DFT results

HSE06 at r2SCAN's lattice gives a Si-for-Zr substitution complexed with a Cl-for-O substitution (SiZr–ClO) in monoclinic zirconium oxide (net charge +1, oxygen site of coordination number 3, defect symmetry C1) a ⟨d(Si–O)⟩ over 2 O neighbors of the defect Si of 1.739 Å.